Computed values

r2SCAN gives SrV<sub>10</sub>O<sub>15</sub> (Cmce, no. 64) a maximum spin magnetic moment on a single atom of 1.714 μB. PBEsol gives TiWAl<sub>10</sub> (P312, no. 149) (ε<sub>biax</sub> = +1.5% in the (0001) plane) (remark: doubtful) a maximum spin magnetic moment on a single atom of 0.238 μB. PBEsol predicts that BaCeCo<sub>2</sub>O<sub>6</sub> (P4/mmm, no. 123) (remark: doubtful) has a maximum spin magnetic moment on a single atom of 1.279 μB. r2SCAN predicts that KGdTe<sub>2</sub> (R-3m, no. 166) (ε_[1-100] = +0.5%, uniaxial) has a maximum spin magnetic moment on a single atom of 6.783 μB. r2SCAN gives Cs2FeF6 (P-3m1) (spins alternating (10-10) planes) a maximum spin magnetic moment on a single atom of 3.609 μB. r2SCAN predicts that Ni<sub>3</sub>Fe<sub>2</sub>VO<sub>8</sub> (R-3m, no. 166) has a maximum spin magnetic moment on a single atom of 3.920 μB. HSE06 predicts that MgV<sub>5</sub>O<sub>12</sub> (C2, no. 5) (ε_[100] = +2%, uniaxial) has a maximum spin magnetic moment on a single atom of 2.187 μB, a ΔE vs. the undeformed cell of 1.325 meV/atom and a uniaxial stress (+ tensile, − compressive) of 1.535 GPa. r2SCAN+rVV10 predicts that Sr<sub>2</sub>NiTeO<sub>6</sub> (I4/m, no. 87) (remark: not the ground state) has a maximum spin magnetic moment on a single atom of 1.696 μB. rSCAN gives Rb4MoS4 (P-43m) (+1.2% shear strain between [110] and [001]) a maximum spin magnetic moment on a single atom of 1.180 μB. HSE06 gives HgMn3Se3Te (P3m1) (spins alternating (11-20) planes) a maximum spin magnetic moment on a single atom of 4.479 μB. PBEsol+SOC predicts that MgIrF<sub>6</sub> (R-3, no. 148) has a maximum spin magnetic moment on a single atom of 0.212 μB and a maximum on-site orbital magnetic moment (absolute value) of 0.461 μB. MS2 gives KFeO<sub>6</sub>I (P312, no. 149) (at 5 GPa) a maximum spin magnetic moment on a single atom of 1.628 μB. r2SCAN+D3(BJ) predicts that VOF<sub>2</sub> (Imm2, no. 44) (udud magnetic order) has a maximum spin magnetic moment on a single atom of 1.061 μB and a total energy difference ΔE relative to the FM-initialised state of -0.318 meV per V atom. BEEF-vdW gives Ba<sub>6</sub>Ni<sub>5</sub>O<sub>15</sub> (R32, no. 155) (at 3 GPa) a maximum spin magnetic moment on a single atom of 1.490 μB. PBEsol gives CaCoS<sub>2</sub>O<sub>8</sub> (C2/m, no. 12) (120° spin spiral) a maximum spin magnetic moment on a single atom of 2.603 μB and an E − E(parallel-spin start) of -6.468 meV per Co atom. HSE06 predicts that Ba2CoHgO4 (P2/m) has a maximum spin magnetic moment on a single atom of 2.281 μB.